Relaxed structures from a DFT study of the Ga vacancy at the As core of the Frank partial of vacancy type in GaAs (F-43m)

They can include metastable forms and reference structures, such as a clean host or a free molecule. Learned potentials proposed many of the starting structures, and made any amorphous part.

The defect in the dipole's cell (As308Ga307, charge -3), relaxed in r2SCAN:
615
Lattice="21.3215 -21.2769 -1.8854 20.0624 21.2769 1.9412 0 0 16.0337" pbc="T T T"
Ga 10.296 -3.533 -0.072
As 23.978 -11.882 0.049
Ga 26.293 -11.033 0.031
As 26.291 -8.574 0.034
Ga 28.538 -7.609 0.01
As 33.069 -7.449 0.033
Ga 7.873 -6.581 0.047
As 28.51 -5.2 0.023
Ga 24.007 -4.54 0.04
As 7.919 -4.14 0.041
Ga 30.555 -3.879 0.035
As 35.281 -3.734 0.05
Ga 3.374 -2.946 0.032
As 24.102 -2.105 0.038
Ga 29.545 -1.696 0.031
Ga 26.364 -1.221 0.023
Ga 12.572 -0.674 0.045
As 3.534 -0.471 0.04
As 37.714 -0.357 0.05
As 19.118 -18.348 0.09
Ga 21.517 -17.595 0.09
As 21.598 -15.126 0.071
Ga 23.964 -14.354 0.055
Ga 16.955 -14.105 0.076
As 17.007 -11.639 0.068
Ga 19.354 -10.952 0.063
Ga 12.433 -10.398 0.077
As 19.382 -8.501 0.059
As 12.446 -7.952 0.087
Ga 21.703 -7.756 0.051
Ga 14.81 -7.382 0.056
Ga 35.274 -6.262 0.052
As 21.709 -5.309 0.05
As 14.839 -4.955 0.055
Ga 17.18 -4.327 0.062
Ga 37.643 -2.853 0.056
As 17.241 -1.909 0.082
Ga 19.549 -1.175 0.065
As 12.579 1.71 0.82
Ga 9.458 7.592 1.806
As 7.241 -0.636 1.884
As 14.091 7.649 1.921
As 9.531 10.052 1.885
As 16.306 11.023 1.949
Ga 11.683 11.338 1.914
Ga 27.464 -14.267 2.043
Ga 29.686 -10.61 2.025
As 29.759 -8.146 2.037
Ga 25.151 -7.762 2.041
Ga 31.892 -6.781 2.042
As 25.151 -5.309 2.041
As 11.315 -4.478 2.045
Ga 27.41 -4.38 2.027
As 31.888 -4.269 2.041
As 4.514 -3.846 2.033
Ga 34.056 -2.934 2.047
As 27.731 -1.949 2.03
As 13.688 -1.713 2.047
Ga 22.989 -1.246 2.046
As 34.068 -0.305 2.04
Ga 4.923 0.241 2.039
Ga 31.879 0.995 2.029
As 22.985 1.181 2.043
Ga 25.291 1.957 2.031
As 5.019 2.787 2.004
As 32.16 3.478 2.021
Ga 7.436 3.636 1.953
Ga 34.548 4.03 2.023
As 25.299 4.363 2.022
As 18.532 4.519 2.041
Ga 27.644 4.931 2.019
Ga 20.816 5.302 2.025
As 7.354 6.227 1.959
As 34.658 6.516 2.012
As 27.725 7.362 2.005
As 20.843 7.741 1.992
Ga 30.105 7.87 2.008
Ga 23.156 8.484 1.996
Ga 16.329 8.578 1.962
As 30.126 10.322 1.999
As 23.189 10.924 1.982
Ga 25.529 11.618 1.989
Ga 18.61 11.865 1.964
As 25.573 14.056 1.978
As 18.638 14.32 1.955
Ga 20.98 15.107 1.966
As 21.054 17.562 1.959
As 22.701 -18.416 2.1
Ga 17.95 -17.497 2.092
As 25.131 -15.158 2.069
As 18.072 -15.017 2.079
Ga 20.439 -14.287 2.075
As 20.487 -11.82 2.066
As 27.471 -11.764 2.051
As 13.551 -11.339 2.069
Ga 22.825 -11.052 2.055
Ga 15.903 -10.715 2.071
As 22.845 -8.59 2.052
As 15.924 -8.267 2.07
As 8.958 -7.563 2.05
Ga 18.269 -7.622 2.064
Ga 11.305 -6.945 2.06
As 18.293 -5.186 2.066
Ga 20.604 -4.454 2.056
Ga 13.716 -4.104 2.065
Ga 6.891 -3.072 2.055
As 20.687 -2.017 2.058
Ga 16.055 -1.078 2.07
Ga 38.967 0.447 2.051
As 16.244 1.313 2.083
Ga 18.506 2.088 2.059
Ga 13.965 5.248 2.122
As 11.548 4.757 2.502
As 12.722 1.491 3.355
As 10.853 6.886 3.664
Ga 12.894 8.275 3.903
As 12.892 10.712 3.923
As 15.148 14.248 3.943
As 17.506 17.596 3.949
As 19.979 20.873 3.946
As 12.45 -7.94 4.037
Ga 28.512 -7.575 4.033
As 33.075 -7.469 4.043
As 28.496 -5.177 4.04
Ga 24.01 -4.54 4.046
Ga 30.553 -3.876 4.042
As 35.28 -3.737 4.049
Ga 3.365 -2.959 4.019
Ga 29.544 -1.693 4.022
Ga 26.367 -1.225 4.042
As 3.497 -0.48 3.995
Ga 1.176 0.383 4.002
As 30.535 0.504 4.038
Ga 35.366 0.514 4.036
As 26.397 1.155 4.044
Ga 21.85 2.019 4.048
Ga 15.008 2.103 4.013
As 8.534 2.586 4.023
As 35.623 3.046 4.031
Ga 3.793 3.627 3.97
As 28.737 4.12 4.042
As 21.911 4.453 4.036
Ga 31.126 4.483 4.037
Ga 24.216 5.195 4.042
Ga 17.417 5.337 4.043
As 31.214 6.938 4.017
Ga 33.58 7.481 4.019
As 24.271 7.623 4.001
As 17.434 7.773 3.986
Ga 26.611 8.282 3.987
Ga 19.727 8.582 3.997
As 26.644 10.711 3.986
As 19.746 11.03 3.975
Ga 29.018 11.264 4
Ga 15.129 11.768 3.952
Ga 22.072 11.797 3.982
As 22.12 14.248 3.973
Ga 24.476 14.977 3.979
Ga 17.467 15.128 3.956
Ga 19.882 18.397 3.956
As 19.117 -18.349 4.101
Ga 21.515 -17.596 4.103
As 21.591 -15.128 4.085
Ga 23.953 -14.356 4.073
Ga 16.954 -14.111 4.08
As 23.967 -11.884 4.064
As 17.007 -11.646 4.072
Ga 19.354 -10.955 4.07
Ga 26.276 -11.03 4.053
Ga 12.44 -10.388 4.057
As 26.28 -8.569 4.051
As 19.384 -8.504 4.065
Ga 21.705 -7.759 4.057
Ga 14.812 -7.368 4.081
Ga 7.865 -6.625 4.06
Ga 35.275 -6.267 4.057
As 21.712 -5.312 4.057
As 14.838 -4.935 4.086
Ga 17.183 -4.324 4.072
As 7.897 -4.17 4.054
Ga 37.641 -2.853 4.062
As 24.104 -2.106 4.05
As 17.238 -1.905 4.055
Ga 19.548 -1.169 4.051
Ga 12.673 -0.795 4.114
As 37.712 -0.356 4.052
Ga 8.127 0.048 4.069
As 19.554 1.263 4.089
As 15.16 4.499 4.08
Ga 10.266 -3.641 4.161
Ga 10.998 3.089 4.218
As 10.316 -1.224 4.802
Ga 28.613 1.831 4.798
Ga 9.564 7.312 5.789
As 9.599 9.874 5.836
As 7.351 6.141 5.901
As 13.992 7.521 5.938
Ga 11.683 11.305 5.926
As 27.491 -11.805 6.038
Ga 29.718 -10.671 5.96
As 29.773 -8.187 6.006
Ga 31.89 -6.785 6.038
Ga 27.406 -4.368 6.045
As 31.888 -4.268 6.046
As 4.474 -3.853 6.04
As 27.747 -1.941 6.044
As 34.125 -0.336 6.047
Ga 4.664 0.311 6.03
Ga 31.936 0.876 6.038
As 22.941 1.17 6.049
Ga 25.219 1.916 6.039
As 4.962 2.803 5.999
As 32.157 3.414 6.029
Ga 7.398 3.572 5.998
Ga 34.533 4.02 6.034
As 25.341 4.344 6.028
Ga 27.671 5.065 6.024
Ga 20.799 5.29 6.042
As 34.656 6.507 6.024
As 27.712 7.46 6.011
As 20.855 7.732 5.998
Ga 30.109 7.889 6.015
Ga 16.243 8.509 5.98
Ga 23.165 8.483 6.003
As 30.135 10.337 6.006
As 23.189 10.921 5.989
As 16.282 10.975 5.962
Ga 25.534 11.592 5.996
Ga 18.589 11.841 5.975
As 25.566 14.037 5.988
As 18.627 14.303 5.964
Ga 20.972 15.096 5.971
As 21.045 17.555 5.965
As 22.702 -18.415 6.117
Ga 17.947 -17.496 6.102
As 25.148 -15.16 6.077
As 18.067 -15.015 6.089
Ga 20.432 -14.286 6.086
Ga 27.51 -14.324 6.051
As 20.483 -11.819 6.076
As 13.542 -11.32 6.074
Ga 22.818 -11.05 6.067
Ga 15.904 -10.732 6.076
As 22.842 -8.587 6.062
As 15.929 -8.29 6.071
Ga 25.145 -7.751 6.051
As 8.976 -7.578 6.062
Ga 18.27 -7.63 6.071
Ga 11.362 -7.091 6.072
As 25.149 -5.301 6.052
As 18.293 -5.195 6.07
As 11.409 -4.67 6.072
Ga 20.603 -4.461 6.062
Ga 13.74 -4.011 6.093
Ga 6.85 -3.171 6.062
Ga 34.071 -2.951 6.054
As 20.66 -2.026 6.061
As 13.842 -1.567 6.125
Ga 22.968 -1.256 6.052
Ga 16.189 -1.036 6.077
As 6.925 -0.646 6.109
Ga 38.964 0.446 6.062
As 16.04 1.368 6.125
Ga 18.371 2.105 6.076
As 18.5 4.532 6.069
Ga 13.882 5.065 6.064
As 12.095 3.427 6.357
As 10.374 -1.2 7.335
Ga 28.613 1.833 7.272
As 10.709 6.846 7.848
Ga 12.823 8.189 7.936
As 12.874 10.658 7.935
Ga 26.289 -11.032 8.041
As 26.288 -8.573 8.045
Ga 28.535 -7.607 8.021
As 33.069 -7.457 8.048
As 28.508 -5.198 8.036
Ga 30.554 -3.879 8.049
Ga 10.283 -3.627 7.981
Ga 29.545 -1.695 8.046
Ga 26.366 -1.219 8.039
Ga 8.316 0.183 7.993
Ga 1.165 0.386 8.04
As 30.534 0.505 8.037
As 26.398 1.16 8.033
As 19.561 1.257 8.049
As 35.623 3.042 8.038
Ga 3.794 3.631 8.01
As 28.737 4.126 8.012
As 21.92 4.45 8.039
Ga 31.127 4.483 8.018
Ga 24.222 5.193 8.015
As 31.215 6.938 8.017
Ga 33.577 7.494 8.022
As 24.27 7.622 8.013
As 17.444 7.775 7.981
Ga 26.61 8.277 8.033
Ga 19.736 8.581 7.992
As 26.641 10.706 8.012
As 19.749 11.029 7.98
Ga 29.015 11.251 8.011
Ga 15.107 11.751 7.957
Ga 22.074 11.794 7.99
As 15.141 14.24 7.952
As 22.114 14.245 7.98
Ga 24.468 14.962 7.986
Ga 17.463 15.124 7.964
As 17.504 17.596 7.957
Ga 19.883 18.398 7.965
As 19.99 20.876 7.96
As 19.115 -18.348 8.109
Ga 21.514 -17.593 8.118
As 21.593 -15.125 8.09
Ga 23.957 -14.353 8.082
Ga 16.955 -14.107 8.093
As 23.975 -11.882 8.066
As 17.008 -11.642 8.085
Ga 19.354 -10.955 8.08
Ga 12.436 -10.406 8.091
As 19.384 -8.504 8.075
As 12.452 -7.957 8.1
Ga 21.704 -7.757 8.067
Ga 14.818 -7.392 8.07
Ga 7.874 -6.637 8.064
Ga 35.272 -6.266 8.068
As 21.711 -5.31 8.066
As 14.85 -4.963 8.069
Ga 24.007 -4.538 8.057
Ga 17.191 -4.33 8.077
As 7.917 -4.174 8.056
As 35.278 -3.737 8.066
Ga 3.367 -2.961 8.051
Ga 37.639 -2.855 8.072
As 24.104 -2.104 8.053
As 17.244 -1.911 8.094
Ga 19.554 -1.175 8.078
Ga 12.688 -0.606 8.104
As 3.495 -0.478 8.067
As 37.705 -0.358 8.066
Ga 35.361 0.512 8.061
Ga 21.856 2.016 8.053
As 8.581 2.809 8.055
As 15.097 4.519 8.114
Ga 17.372 5.342 8.079
Ga 14.94 2.113 8.231
Ga 10.73 4.316 8.164
As 12.594 1.725 8.904
Ga 9.475 7.553 9.808
As 14.088 7.65 9.942
As 9.535 10.022 9.894
Ga 11.683 11.327 9.928
As 27.472 -11.768 10.049
Ga 29.685 -10.611 10.025
As 29.758 -8.146 10.043
Ga 27.41 -4.379 10.042
As 27.732 -1.948 10.046
Ga 31.877 0.995 10.047
Ga 25.292 1.957 10.048
As 4.982 2.8 10.036
As 32.16 3.477 10.038
Ga 34.548 4.029 10.039
As 25.3 4.362 10.039
Ga 27.645 4.93 10.036
Ga 20.818 5.302 10.041
As 7.365 6.174 9.963
As 34.658 6.514 10.028
As 27.727 7.361 10.022
As 20.845 7.741 10.009
Ga 30.107 7.865 10.024
Ga 23.158 8.482 10.013
Ga 16.33 8.577 9.98
As 30.129 10.317 10.016
As 23.189 10.924 9.999
As 16.306 11.021 9.966
Ga 25.531 11.609 10.006
Ga 18.611 11.864 9.981
As 25.568 14.051 9.996
As 18.638 14.319 9.972
Ga 20.981 15.104 9.984
As 21.049 17.561 9.977
As 22.702 -18.416 10.125
Ga 17.949 -17.497 10.113
As 25.134 -15.161 10.086
As 18.072 -15.017 10.098
Ga 20.439 -14.287 10.097
Ga 27.468 -14.273 10.051
As 20.487 -11.82 10.084
As 13.553 -11.344 10.084
Ga 22.825 -11.052 10.074
Ga 15.905 -10.72 10.088
As 22.844 -8.59 10.069
As 15.928 -8.272 10.086
Ga 25.151 -7.761 10.055
As 8.963 -7.573 10.075
Ga 18.273 -7.626 10.08
Ga 11.314 -6.968 10.074
Ga 31.891 -6.782 10.054
As 25.151 -5.309 10.057
As 18.298 -5.189 10.081
As 11.329 -4.496 10.08
Ga 20.608 -4.455 10.072
As 31.887 -4.27 10.055
Ga 13.732 -4.12 10.076
As 4.513 -3.839 10.055
Ga 6.911 -3.164 10.071
Ga 34.055 -2.935 10.063
As 20.692 -2.018 10.071
As 13.71 -1.725 10.079
Ga 22.994 -1.246 10.061
Ga 16.078 -1.08 10.088
As 7.183 -0.656 10.084
As 34.066 -0.305 10.058
Ga 4.825 0.289 10.053
Ga 38.954 0.448 10.067
As 22.986 1.181 10.059
As 16.249 1.314 10.106
Ga 18.512 2.089 10.076
Ga 7.403 3.569 10.078
As 18.533 4.521 10.058
Ga 13.978 5.252 10.146
As 11.562 4.723 10.566
As 12.738 1.481 11.419
As 10.848 6.876 11.69
Ga 12.893 8.271 11.927
As 12.89 10.709 11.94
Ga 28.514 -7.576 12.043
Ga 29.544 -1.694 12.039
As 3.497 -0.483 12.026
Ga 1.176 0.383 12.012
Ga 15.027 2.105 12.046
As 35.623 3.046 12.049
Ga 3.797 3.623 12.047
As 31.215 6.937 12.035
Ga 33.581 7.477 12.035
As 24.271 7.623 12.018
As 17.438 7.776 12.003
Ga 26.611 8.279 12.004
Ga 19.731 8.585 12.014
As 26.644 10.709 12.004
As 19.749 11.033 11.992
Ga 29.021 11.252 12.017
Ga 15.128 11.767 11.969
Ga 22.076 11.799 12.001
As 15.147 14.247 11.96
As 22.124 14.253 11.991
Ga 24.483 14.972 12.005
Ga 17.467 15.127 11.974
As 17.503 17.596 11.965
Ga 19.877 18.395 11.977
As 19.963 20.872 11.968
As 19.119 -18.349 12.119
Ga 21.518 -17.599 12.129
As 21.596 -15.129 12.103
Ga 23.961 -14.358 12.097
Ga 16.954 -14.111 12.099
As 23.97 -11.884 12.08
As 17.007 -11.645 12.091
Ga 19.355 -10.955 12.088
Ga 26.28 -11.033 12.061
Ga 12.441 -10.395 12.071
As 26.281 -8.571 12.062
As 19.384 -8.503 12.084
As 12.454 -7.951 12.054
Ga 21.706 -7.758 12.075
As 33.073 -7.462 12.057
Ga 14.814 -7.372 12.094
Ga 7.867 -6.627 12.081
Ga 35.275 -6.264 12.073
As 21.712 -5.311 12.075
As 28.496 -5.178 12.054
As 14.841 -4.94 12.104
Ga 24.011 -4.542 12.064
Ga 17.186 -4.327 12.085
As 7.902 -4.173 12.097
Ga 30.553 -3.877 12.058
As 35.28 -3.735 12.065
Ga 3.368 -2.962 12.058
Ga 37.641 -2.852 12.081
As 24.104 -2.108 12.068
As 17.253 -1.909 12.071
Ga 19.558 -1.169 12.065
Ga 26.367 -1.226 12.06
Ga 12.687 -0.823 12.142
As 37.711 -0.356 12.073
As 30.535 0.504 12.056
Ga 35.365 0.514 12.054
As 26.397 1.154 12.062
As 19.559 1.263 12.105
Ga 21.854 2.019 12.064
As 8.545 2.579 12.11
As 28.737 4.119 12.06
As 15.164 4.502 12.104
As 21.911 4.453 12.053
Ga 31.126 4.481 12.054
Ga 24.216 5.195 12.059
Ga 17.421 5.34 12.061
Ga 10.275 -3.647 12.189
Ga 8.194 0.04 12.291
Ga 11.01 3.072 12.304
As 10.369 -1.265 12.841
Ga 28.612 1.83 12.816
Ga 9.541 7.35 13.806
As 9.594 9.902 13.845
As 7.344 6.179 13.906
Ga 11.682 11.316 13.94
Ga 29.716 -10.657 13.977
As 29.772 -8.176 14.022
Ga 4.793 0.246 14.024
As 5.008 2.78 14.028
As 32.157 3.414 14.047
As 25.34 4.344 14.045
Ga 27.67 5.064 14.041
As 34.655 6.507 14.043
As 14 7.528 13.958
As 27.711 7.459 14.029
As 20.855 7.733 14.015
Ga 30.108 7.888 14.033
Ga 16.247 8.514 13.997
Ga 23.165 8.483 14.02
As 30.135 10.336 14.027
As 23.189 10.921 14.007
As 16.284 10.98 13.979
Ga 25.534 11.591 14.015
Ga 18.59 11.844 13.992
As 25.567 14.036 14.012
As 18.628 14.305 13.98
Ga 20.973 15.097 13.992
As 21.047 17.555 13.98
As 22.716 -18.419 14.132
Ga 17.948 -17.496 14.119
As 25.158 -15.17 14.093
As 18.07 -15.015 14.106
Ga 20.436 -14.286 14.103
Ga 27.511 -14.299 14.067
As 20.485 -11.819 14.093
As 27.489 -11.788 14.054
As 13.54 -11.318 14.093
Ga 22.822 -11.049 14.084
Ga 15.901 -10.729 14.094
As 22.843 -8.587 14.08
As 15.925 -8.286 14.091
Ga 25.149 -7.756 14.068
As 8.973 -7.571 14.087
Ga 18.267 -7.628 14.088
Ga 11.361 -7.094 14.084
Ga 31.89 -6.78 14.055
As 25.151 -5.305 14.07
As 18.289 -5.193 14.09
As 11.409 -4.688 14.095
Ga 20.6 -4.46 14.079
Ga 27.408 -4.372 14.063
As 31.888 -4.264 14.062
Ga 13.729 -4.008 14.103
As 4.483 -3.859 14.063
Ga 6.84 -3.082 14.075
Ga 34.072 -2.95 14.071
As 20.659 -2.026 14.081
As 27.747 -1.944 14.062
As 13.863 -1.575 14.147
Ga 22.967 -1.257 14.07
Ga 16.195 -1.044 14.089
As 34.127 -0.335 14.066
Ga 38.976 0.445 14.078
Ga 31.937 0.876 14.057
As 22.941 1.17 14.066
As 16.054 1.361 14.147
Ga 25.218 1.915 14.056
Ga 18.376 2.105 14.093
Ga 7.445 3.621 14.119
Ga 34.533 4.021 14.052
As 18.501 4.533 14.087
Ga 13.885 5.073 14.091
Ga 20.798 5.291 14.058
As 7.026 -0.636 14.314
As 12.069 3.499 14.437
Ga 28.612 1.832 15.29
As 10.252 -1.142 15.361
As 10.702 6.944 15.866
Ga 3.82 3.609 16.022
As 28.736 4.126 16.029
Ga 31.126 4.484 16.035
Ga 24.221 5.194 16.031
As 31.214 6.94 16.035
Ga 33.576 7.496 16.04
As 24.268 7.622 16.03
As 17.444 7.774 15.999
Ga 12.835 8.218 15.951
Ga 19.734 8.58 16.009
As 12.877 10.678 15.951
As 26.639 10.706 16.03
As 19.747 11.027 15.998
Ga 29.011 11.261 16.029
Ga 15.111 11.76 15.973
Ga 22.07 11.793 16.008
As 15.143 14.246 15.968
As 22.112 14.242 15.998
Ga 24.463 14.967 16.01
Ga 17.465 15.128 15.981
As 17.508 17.599 15.973
Ga 19.888 18.4 15.985
As 20.003 20.877 15.979
Ga 1.209 0.378 16.053
As 30.533 0.504 16.055
Ga 35.368 0.512 16.078
As 26.398 1.159 16.051
As 19.562 1.257 16.068
Ga 21.855 2.016 16.071
As 8.709 2.887 16.075
As 35.623 3.043 16.055
Ga 10.59 4.47 16.139
As 15.101 4.508 16.134
As 21.919 4.45 16.056
Ga 17.367 5.34 16.097
Ga 26.608 8.278 16.05
Ga 14.921 2.095 16.24
